In4AlP3As2 in R3m was studied in PBEsol, where its enthalpy of formation equals -0.24 eV/atom.
Within SevenNet-0 (machine-learned potential), Ag1 La1 O2 in P$\bar{6}$m2, no. 187 is found to have an enthalpy of formation of -2.02 eV/atom.
C2 Si1 Sn1 in P3m1, no. 156 (P3m1 order with 38% unlike pairs) was studied in r2SCAN+rVV10 (remark: doubtful: it includes the strain energy of another functional's geometry), where its enthalpy of formation equals 0.33 eV/atom.
Within PET-OMat-S (machine-learned potential), AgCuCoSn in F-43m is found to have an enthalpy of formation of 0.21 eV/atom.
Within r2SCAN, Ir1 Ni2 Pt1 Si4 in Pm, no. 6 (remark: doubtful: it includes the strain energy of another functional's geometry) is found to have an enthalpy of formation of -0.60 eV/atom.
Within SevenNet-0 (machine-learned potential), Au1 Cl4 In1 in C2/m, no. 12 (remark: doubtful: it includes the strain energy of another functional's geometry) is found to have an enthalpy of formation of -0.75 eV/atom.
Ru3Mo5 in C2/m was studied in PET-MAD-S 1.6 (machine-learned potential), where its enthalpy of formation equals 0.12 eV/atom.
Within PBEsol, Cs4SnTeS3 in Imm2 (Cm order with 33% unlike pairs) is found to have an enthalpy of formation of -0.96 eV/atom.
PtPbSTe in R3m was studied in PBE (remark: doubtful: it includes the strain energy of another functional's geometry), where its enthalpy of formation equals -0.20 eV/atom.
Within PBEsol, Mo1 O5 W1 in Amm2, no. 38 is found to have an enthalpy of formation of -2.09 eV/atom.
Te4 Ti1 W1 in P$\bar{6}$m2, no. 187 was studied in PBE (remark: doubtful: it includes the strain energy of another functional's geometry), where its enthalpy of formation equals -0.37 eV/atom.
As3 In5 P2 in Imm2, no. 44 was studied in PET-MAD-S 1.6 (machine-learned potential), where its enthalpy of formation equals -0.38 eV/atom.